Computed values

At the r2SCAN meta-GGA level, Na₄Mg₃H₁₀ (I4/mmm) shows an elastic constant (C11) of 71.5 GPa, an elastic constant (C12) of 17.1 GPa, an elastic constant (C13) of 20.0 GPa, an elastic constant (C33) of 68.2 GPa, an elastic constant (C44) of 30.7 GPa and an elastic constant (C66) of 30.6 GPa.
At the r2SCAN meta-GGA level, SrAuO₂ (C2/m) shows an elastic constant (C44) of 20.8 GPa, an elastic constant (C55) of 45.0 GPa, an elastic constant (C66) of 27.2 GPa, an elastic constant (C15) of -0.7 GPa, an elastic constant (C25) of 0.8 GPa and an elastic constant (C35) of 0.2 GPa.
At the r2SCAN+rVV10 level, RbBSe3 (P21/c) shows an elastic constant (C46) of -0.1 GPa.
According to r2SCAN meta-GGA, Pd₈SbAs₂ (C2/m) has an elastic constant (C44) of 30.6 GPa, an elastic constant (C55) of 26.3 GPa, an elastic constant (C66) of 50.8 GPa, an elastic constant (C15) of -14.3 GPa, an elastic constant (C25) of 9.7 GPa and an elastic constant (C35) of 1.0 GPa.
At the r2SCAN meta-GGA level, ZrOF₂ (Pnna) shows an elastic constant (C44) of 9.9 GPa, an elastic constant (C55) of 17.3 GPa and an elastic constant (C66) of 6.3 GPa.
According to r2SCAN meta-GGA, Ag₃Zn₄Al₂ (C2/m) has an elastic constant (C46) of 25.9 GPa.
According to r2SCAN meta-GGA, MgZnS2 (Cm) has an elastic constant (C44) of 32.5 GPa, an elastic constant (C55) of 28.7 GPa, an elastic constant (C66) of 19.3 GPa, an elastic constant (C15) of 3.7 GPa, an elastic constant (C25) of 9.1 GPa and an elastic constant (C35) of -12.3 GPa.
According to r2SCAN+rVV10, C₂₄H₂₆Br₂Si₂ (P1̄) has an elastic constant (C24) of 0.0 GPa, an elastic constant (C25) of -0.4 GPa, an elastic constant (C26) of -0.3 GPa, an elastic constant (C34) of 1.1 GPa, an elastic constant (C35) of 1.2 GPa and an elastic constant (C36) of 4.4 GPa.
At the r2SCAN meta-GGA level, YNi3Sn2 (P-62m) shows an elastic constant (C11) of 163 GPa, an elastic constant (C12) of 99.8 GPa, an elastic constant (C13) of 84.5 GPa, an elastic constant (C33) of 187 GPa and an elastic constant (C44) of 45.8 GPa.
At the r2SCAN+rVV10 level, C₁₄H₁₄MnN₁₀ (P1̄) shows an elastic constant (C24) of -1.7 GPa, an elastic constant (C25) of -0.2 GPa, an elastic constant (C26) of 1.3 GPa, an elastic constant (C34) of -2.0 GPa, an elastic constant (C35) of 6.0 GPa and an elastic constant (C36) of -2.9 GPa.
At the r2SCAN meta-GGA level, ordered Ga₀.₅Al₀.₅O (R3̄m) shows an elastic constant (C11) of 359 GPa, an elastic constant (C12) of 83.3 GPa, an elastic constant (C13) of 51.7 GPa, an elastic constant (C33) of 514 GPa, an elastic constant (C44) of 102 GPa and an elastic constant (C14) of 3.5 GPa.
At the r2SCAN meta-GGA level, Ca₂MgNi₁₆ (R3m) shows an elastic constant (C11) of 250 GPa, an elastic constant (C12) of 92.3 GPa, an elastic constant (C13) of 87.4 GPa, an elastic constant (C33) of 278 GPa, an elastic constant (C44) of 67.7 GPa and an elastic constant (C14) of -3.5 GPa.
At the r2SCAN meta-GGA level, SrRh₂InSn (P4/nmm) shows an elastic constant (C11) of 132 GPa, an elastic constant (C12) of 63.5 GPa, an elastic constant (C13) of 86.0 GPa, an elastic constant (C33) of 135 GPa, an elastic constant (C44) of 30.4 GPa and an elastic constant (C66) of 36.1 GPa.
According to r2SCAN+rVV10, Ni₅GaSe₂ (I4/mmm) has an elastic constant (C11) of 162 GPa, an elastic constant (C12) of 33.8 GPa, an elastic constant (C13) of 32.3 GPa, an elastic constant (C33) of 61.3 GPa, an elastic constant (C44) of 23.3 GPa and an elastic constant (C66) of 77.5 GPa.
According to r2SCAN+U, CuCo₁₁O₁₆ (P2/m) has an elastic constant (C46) of 3.2 GPa.
At the r2SCAN meta-GGA level, Y₂PdGa₆ (Fm3̄m) shows an elastic constant (C11) of 180 GPa, an elastic constant (C12) of 47.9 GPa and an elastic constant (C44) of 29.5 GPa.
According to r2SCAN meta-GGA, CrMn₅Fe₂ (I4/mmm) has an elastic constant (C11) of 238 GPa, an elastic constant (C12) of 14.1 GPa, an elastic constant (C13) of 84.5 GPa, an elastic constant (C33) of 138 GPa, an elastic constant (C44) of 93.6 GPa and an elastic constant (C66) of 61.0 GPa.
According to r2SCAN meta-GGA, Ni₂GaAl₂ (P3̄m1) has an elastic constant (C11) of 262 GPa, an elastic constant (C12) of 100 GPa, an elastic constant (C13) of 74.1 GPa, an elastic constant (C33) of 305 GPa, an elastic constant (C44) of 99.5 GPa and an elastic constant (C14) of -7.8 GPa.
According to r2SCAN meta-GGA, NaSO₂ (P2/c) (remark: elastically unstable) has an elastic constant (C11) of 78.1 GPa, an elastic constant (C12) of 14.3 GPa, an elastic constant (C13) of 27.5 GPa, an elastic constant (C22) of 29.3 GPa, an elastic constant (C23) of 12.1 GPa and an elastic constant (C33) of 69.6 GPa.
According to r2SCAN+rVV10, CsBr₃ (Pnma) has an elastic constant (C11) of 17.6 GPa, an elastic constant (C12) of 5.6 GPa, an elastic constant (C13) of 15.7 GPa, an elastic constant (C22) of 21.3 GPa, an elastic constant (C23) of 4.7 GPa and an elastic constant (C33) of 20.8 GPa.
At the r2SCAN meta-GGA level, MgRu₆As₄ (P6̄m2) shows an elastic constant (C11) of 332 GPa, an elastic constant (C12) of 154 GPa, an elastic constant (C13) of 169 GPa, an elastic constant (C33) of 268 GPa and an elastic constant (C44) of 91.7 GPa.
According to r2SCAN meta-GGA, Ba₃Ag₂Al₄ (C2/m) has an elastic constant (C11) of 65.1 GPa, an elastic constant (C12) of 18.1 GPa, an elastic constant (C13) of 22.3 GPa, an elastic constant (C22) of 83.9 GPa, an elastic constant (C23) of 15.3 GPa and an elastic constant (C33) of 66.3 GPa.
At the r2SCAN meta-GGA level, Sr₃Ir₂As₄ (C2/m) shows an elastic constant (C46) of 9.8 GPa.
According to r2SCAN+U, AlWO4 (C2/m) has an elastic constant (C46) of -11.0 GPa.